Within r2SCAN+rVV10, the 6-cation-layer unsupported (101) slab of anatase TiO<sub>2</sub> (space group I41/amd) (2×1 cell, bare, 1 Al on Ti sites and 1 F on O sites per 39 Å² cell, dopants in the second cation layer) (remark: not checked against measurements) is found to have a solution energy (taking up corundum and HF and giving off rutile TiO2 and H2O) of -0.442 eV per Al and a change in E<sub>vac</sub>(dopant side) − E<sub>vac</sub>(far side) due to doping of 0.07 eV.

Within harmonic transition-state theory on optB88-vdW//rev-vdW-DF2, the reaction Ir(MeCp)(cod)* → Ir(cod)* + (MeCp)* on Ir(111) precovered with 5.0 O per nm² (1.61 nm² cell, cod: 1,5-cyclooctadiene) (remark: the same calculation in rev-vdW-DF2 missed its lab check on clean surfaces' barriers; the barrier may be too high, as the path starts above the reactants' lowest state; the saddle is mainly another motion than the bond's breaking; may be too fast, as any rise to the separated fragments isn't counted) is found to have a log10(k<sub>f</sub>/s⁻¹) at 200 °C of 2.3, a log10(k<sub>f</sub>/s⁻¹) at 300 °C of 4.2 and a log10(k<sub>f</sub>/s⁻¹) at 400 °C of 5.6.